Simulation summary

formula, system, functional, remark, maximum total ionisation cross section by electron impact [Å²], position of the maximum in the electron ionisation cross-section [eV]
gaseous Ru(Me-amd)2, "name: bis(N,N'-dimethylacetamidinato)ruthenium", binary-encounter-Bethe (BEB) theory on Hartree-Fock orbitals with an ωB97M-V threshold, not checked against measurements; Hartree-Fock's electronic state may differ from DFT's, 34.3, 77
gaseous V(OH)2, name: dihydroxovanadium, binary-encounter-Bethe (BEB) theory on Hartree-Fock orbitals with an ωB97M-V threshold, not checked against measurements; Hartree-Fock's electronic state may differ from DFT's, 7.21, 94
gaseous MoCl2(PMe3)2, name: dichlorobis(trimethylphosphine)molybdenum, binary-encounter-Bethe (BEB) theory on Hartree-Fock orbitals with an ωB97M-V threshold, not checked against measurements; Hartree-Fock's electronic state may differ from DFT's; a ground state's spin is unsure, 36.5, 70
gaseous Si(SiCl3), name: (trichlorosilyl)silicon, binary-encounter-Bethe (BEB) theory on Hartree-Fock orbitals with an ωB97M-V threshold, not checked against measurements, 15.5, 64
gaseous MoF4Cl, name: chlorotetrafluoromolybdenum, binary-encounter-Bethe (BEB) theory on Hartree-Fock orbitals with an ωB97M-V threshold, not checked against measurements; Hartree-Fock's electronic state may differ from DFT's, 9.59, 108
gaseous TaBr2, name: tantalum dibromide, binary-encounter-Bethe (BEB) theory on Hartree-Fock orbitals with an ωB97M-V threshold, not checked against measurements; Hartree-Fock's electronic state may differ from DFT's; a ground state's spin is unsure, 13.7, 60
gaseous MoBr2(CO)3, name: dibromotricarbonylmolybdenum, binary-encounter-Bethe (BEB) theory on Hartree-Fock orbitals with an ωB97M-V threshold, not checked against measurements; Hartree-Fock's electronic state may differ from DFT's; a ground state's spin is unsure, 19.2, 78
gaseous SiH3(iPr), name: isopropylsilane, binary-encounter-Bethe (BEB) theory on Hartree-Fock orbitals with an ωB97M-V threshold, not checked against measurements, 12.4, 70
gaseous FeBr(CO)4, name: bromotetracarbonyliron, binary-encounter-Bethe (BEB) theory on Hartree-Fock orbitals with an ωB97M-V threshold, not checked against measurements; Hartree-Fock's electronic state may differ from DFT's, 16.0, 92
gaseous Al(tBu)2, name: bis(tert-butyl)aluminium, binary-encounter-Bethe (BEB) theory on Hartree-Fock orbitals with an ωB97M-V threshold, not checked against measurements, 25.1, 70
gaseous Al(nPr)Cl, name: chloro(propyl)aluminium, binary-encounter-Bethe (BEB) theory on Hartree-Fock orbitals with an ωB97M-V threshold, not checked against measurements, 14.5, 68
gaseous SiI(NMe2), name: (dimethylamido)iodosilicon, binary-encounter-Bethe (BEB) theory on Hartree-Fock orbitals with an ωB97M-V threshold, not checked against measurements, 16.1, 63
gaseous Be(OH)2, name: dihydroxoberyllium, binary-encounter-Bethe (BEB) theory on Hartree-Fock orbitals with an ωB97M-V threshold, not checked against measurements, 5.31, 90
gaseous TaCl5(PMe3), name: pentachloro(trimethylphosphine)tantalum, binary-encounter-Bethe (BEB) theory on Hartree-Fock orbitals with an ωB97M-V threshold, not checked against measurements; Hartree-Fock's electronic state may differ from DFT's, 30.2, 72
gaseous MoH2Cl4, name: tetrachlorodihydridomolybdenum, binary-encounter-Bethe (BEB) theory on Hartree-Fock orbitals with an ωB97M-V threshold, not checked against measurements; Hartree-Fock's electronic state may differ from DFT's, 16.8, 73
gaseous BH2(vinyl), name: vinylborane, binary-encounter-Bethe (BEB) theory on Hartree-Fock orbitals with an ωB97M-V threshold, not checked against measurements, 7.27, 72
gaseous P(NMe2)3, name: tris(dimethylamino)phosphine, binary-encounter-Bethe (BEB) theory on Hartree-Fock orbitals with an ωB97M-V threshold, not checked against measurements, 26.4, 75
gaseous NiO2, name: nickel dioxide, binary-encounter-Bethe (BEB) theory on Hartree-Fock orbitals with an ωB97M-V threshold, not checked against measurements; Hartree-Fock's electronic state may differ from DFT's; a ground state's spin is unsure, 5.31, 110
gaseous Ru(OMe), name: methoxoruthenium, binary-encounter-Bethe (BEB) theory on Hartree-Fock orbitals with an ωB97M-V threshold, not checked against measurements; Hartree-Fock's electronic state may differ from DFT's, 11.0, 78
gaseous Sb(iPr)Cl2, name: dichloro(isopropyl)antimony, binary-encounter-Bethe (BEB) theory on Hartree-Fock orbitals with an ωB97M-V threshold, not checked against measurements, 18.2, 70
gaseous ZnBrI, name: bromoiodozinc, binary-encounter-Bethe (BEB) theory on Hartree-Fock orbitals with an ωB97M-V threshold, not checked against measurements, 11.7, 60
gaseous Rh(C5Me5)(CO)2, name: dicarbonyl(pentamethylcyclopentadienyl)rhodium, binary-encounter-Bethe (BEB) theory on Hartree-Fock orbitals with an ωB97M-V threshold, not checked against measurements; Hartree-Fock's electronic state may differ from DFT's, 33.1, 80
gaseous HfCp2(OH), name: bis(cyclopentadienyl)(hydroxo)hafnium, binary-encounter-Bethe (BEB) theory on Hartree-Fock orbitals with an ωB97M-V threshold, not checked against measurements; Hartree-Fock's electronic state may differ from DFT's, 28.1, 73
gaseous Rh(CNMe), name: (methyl isocyanide)rhodium, binary-encounter-Bethe (BEB) theory on Hartree-Fock orbitals with an ωB97M-V threshold, not checked against measurements; Hartree-Fock's electronic state may differ from DFT's, 11.8, 75